At the r2SCAN+rVV10 level, Bi2TeO5(100) (Aem2)/tungsten disulfide (0001) (P63/mmc) shows a separation work of 0.351 J/m^2, a minimum atom–atom distance between film and substrate of 3.21 Å and a dipole-induced potential shift at the interface of 0.0384 eV.
At the r2SCAN+rVV10 level, Fm-3m Al(111) on R-3c InF3(0001) (remark: this method failed a lab check: work of separation) shows a separation work of 1.00 J/m^2.
At the r2SCAN+rVV10 level, P63mc ZnO(10-10) on Pnma YCrO3(110) shows a separation work of 1.85 J/m^2, a minimum atom–atom distance between film and substrate of 1.93 Å and a dipole-induced potential shift at the interface of 0.353 eV.
According to r2SCAN+rVV10 with HSE06 band edges, a ceria(111) (Fm-3m)/Bi2Te2Se(0001) (R-3m) stack has a valence-band edge of the film above that of the substrate of -1.99 eV and a conduction-band edge of the film above that of the substrate of 1.19 eV.